DFT results

Task: estimate the PBEsol result for CsSnTe$_{3}$ (space group P$\bar{1}$).
Answer: Debye temperature Θ$_{D}$ from the average sound velocity 93.86 K

Q: What does mBEEF give for titanium aluminide (space group P4/mmm) (at the lattice parameters of MnAl)?
A: The density of states within about 0.2 eV of the Fermi energy is 0.801 states/eV per atom and the mean Fermi velocity ⟨v$_{F}$⟩ is 3.521 10⁵ m/s.

Task: estimate the LDA result for zinc-blende ZnSe (space group F$\bar{4}$3m) (under uniaxial strain of +3% in the [001] direction).
Answer: lowest q = 0 optical phonon frequency ν$_{opt}$ (minus sign if imaginary) 214.3 cm^-1

Task: estimate the HSE06 result for Sc3In3BN7 (space group R3m) (remark: doubtful: the step to a band edge, which was taken from another method's bands, may not hold here).
Answer: computed direct band gap 1.623 eV

Task: estimate the r2SCAN result for strontium selenide (space group R3m).
Answer: lattice parameter a 4.352 Å, lattice constant c 22.83 Å, mass density 4.432 g/cm³ and avg. NN distance r$_{NN}$ 3.134 Å
Measurements on SrSe (rock-salt, Fm-3m) find a density of 4.53 g/cm³ (calculated density).

Q: What does HSE06 give for CdMg$_{3}$S$_{2}$Te$_{2}$ (space group Pm)?
A: The computed electronic band gap is 1.8 eV.

Q: What does PET-OMAD-S (machine-learned potential) give for In$_{5}$Sn (space group Cmmm)?
A: The enthalpy of formation is 0.0 eV atom⁻¹.

Q: What does PBEsol+D3(BJ) give for Al$_{2}$AsGaP$_{2}$ (space group I$\bar{4}$m2) (+3% (001) biaxial strain)?
A: The atomic volume is 21 Å3/atom.

Task: estimate the HISS result for AlHf$_{4}$ (space group I4/m).
Answer: atomic volume 21 Å3/atom

Task: estimate the OFR2 result for Au$_{7}$Ga (space group Fm$\bar{3}$m) (remark: doubtful: it includes the strain energy of another functional's geometry).
Answer: enthalpy of formation 0.0 eV atom⁻¹

Task: estimate the r2SCAN result for B$_{2}$Ti$_{3}$ (space group P4/mbm) (at the lattice parameters of V$_{3}$B$_{2}$).
Answer: avg. NN distance r$_{NN}$ 2.049 Å and average first-shell bond length around the Ti site 2.381 Å

Q: What does PBEsol give for Lu$_{2}$NS (space group R3m) (remark: without LO-TO splitting)?
A: The highest optical phonon frequency at Γ is 431 cm^-1.

Q: What does r2SCAN give for As$_{2}$BaMg (space group P$\bar{6}$m2)?
A: The atomic volume is 28 Å3/atom.

Q: What does v2-sregTM give for Ag$_{2}$BeGeO$_{4}$ (space group I$\bar{4}$)?
A: The computed electronic band gap is 0.7 eV.

Task: estimate the HSE06 result for Ta2Pb (space group I4/mmm) (-1.2% biaxial strain in the (110) plane).
Answer: density of states within about 0.2 eV of the Fermi energy 0.284 states/eV per atom, mean Fermi velocity ⟨v$_{F}$⟩ 6.224 10⁵ m/s, strain energy per atom 6.050 meV atom⁻¹ and direction-averaged in-plane stress σ$_{ip}$ (positive for tension) -4.272 GPa

Q: What does PET-OMAD-S (machine-learned potential) give for As$_{2}$CuIn$_{3}$Se$_{2}$ (space group P$\bar{4}$m2) (remark: without LO-TO splitting)?
A: The highest optical phonon frequency at Γ is 221 cm^-1.